When the (11-3) face of CuMnS2 in C2/m is calculated with DFT-r2SCAN, the surface energy is 0.47 J/m2.

We ran DFT-r2SCAN on the (111) face of TiPd2Zn in Fm-3m and found that its surface energy is 1.79 J/m2.

We ran DFT-r2SCAN on the (015) face of WPt2 in Immm and found that its surface energy is 2.63 J/m2.

When the (021) face of Hg6Si2O7 in C2/m is calculated with DFT-r2SCAN, the surface energy is 0.28 J/m2.

When the (11-20) face of zirconium(IV) nitride (Zr3N4) in P63/m is calculated with DFT-r2SCAN, the surface energy is 1.14 J/m2.

When the (10-12) face of AcO in P3m1 is calculated with r2SCAN+rVV10 (remark: perhaps lowered by a distortion), the surface energy is 0.82 J/m2.

We ran DFT-r2SCAN on the (101) surface of Li2Ca4SiTe3 in Pmmn and found that its surface energy is 0.54 J/m2.

When the (211) face of LiCrF6 in Pna21 is calculated with r2SCAN+U+rVV10 (remark: perhaps lowered by a distortion), the surface energy is 0.28 J/m2.

We ran DFT-PBEsol on the (111) surface of Nd2NiSn in Cmcm (no spin) and found that its surface energy is 0.95 J/m2.

When the (331) face of cobalt digermanide (CoGe2) in Fm-3m (no spin) is calculated with DFT-r2SCAN, the surface energy is 1.17 J/m2.

We ran r2SCAN+rVV10 on the (321) face of Ba4Bi2Te in I-42d and found that its surface energy is 0.62 J/m2.

We ran DFT-r2SCAN on the (20-21) face of Ta2MnAl3 in P63/mmc and found that its surface energy is 2.11 J/m2.

We ran DFT-r2SCAN on the (100) face of Sc3V7C8 in I4/m and found that its surface energy is 2.31 J/m2.

When the (211) surface of BeAl2O4 in Pnma is calculated with DFT-r2SCAN (remark: may be polar), the surface energy is 2.29 J/m2.

We ran r2SCAN+rVV10 on the (0001) face of SnSbTe2I in P321 and found that its surface energy is 0.10 J/m2.

When the (0001) face of Hg4Zr8N7 in P-3m1 is calculated with DFT-r2SCAN, the surface energy is 0.36 J/m2.

We ran DFT-r2SCAN on the (112) face of Th4TiN5 in Immm and found that its surface energy is 1.52 J/m2.

When the (02-21) face of Hf6Rh7As3Te4 in R3 is calculated with DFT-r2SCAN (remark: may be polar), the surface energy is 1.46 J/m2.

We ran DFT-r2SCAN on the (10-2) surface of Ni5Si4 in P21/m (no spin) and found that its surface energy is 2.07 J/m2.

When the (111) face of Rb4NaVWO4F8 in Pmm2 is calculated with r2SCAN+rVV10, the surface energy is 0.38 J/m2.

We ran DFT-r2SCAN on the (11-1) face of Mg15AlTe8Se8 in Cm and found that its surface energy is 0.40 J/m2.

When the (10-13) surface of CaPbBi2Te5 in P3m1 is calculated with DFT-r2SCAN, the surface energy is 0.10 J/m2.

We ran DFT-r2SCAN on the (011) face of MgAl6GeP8 in Pm (remark: may be polar) and found that its surface energy is 0.94 J/m2.

When the (101) face of NaGdZn6V16O48 in P1 is calculated with DFT-r2SCAN, the surface energy is 0.62 J/m2.

We ran DFT-r2SCAN on the (131) face of Fe5Co4Si in Cmmm and found that its surface energy is 2.71 J/m2.

We ran DFT-r2SCAN on the (10-1) face of Mg11InSe8S4 in P1 and found that its surface energy is 0.65 J/m2.

We ran DFT-r2SCAN on the (100) face of Ru2PtGa3 in Cmmm and found that its surface energy is 1.78 J/m2.

We ran DFT-r2SCAN on the (010) face of RbCu2VSe2S2 in Ama2 and found that its surface energy is 0.15 J/m2.

When the (011) face of Pd5Sb3 in C2/c is calculated with DFT-r2SCAN, the surface energy is 0.66 J/m2.

When the (101) face of Pt6GeSi in I-42m is calculated with DFT-r2SCAN, the surface energy is 1.34 J/m2.

When the (10-10) face of TaMoN2 in P63/mmc is calculated with DFT-r2SCAN, the surface energy is 2.59 J/m2.

We ran r2SCAN+D4 on the (001) face of Sc2TaS6 in C2/m (remark: perhaps lowered by a distortion) and found that its surface energy is 0.25 J/m2.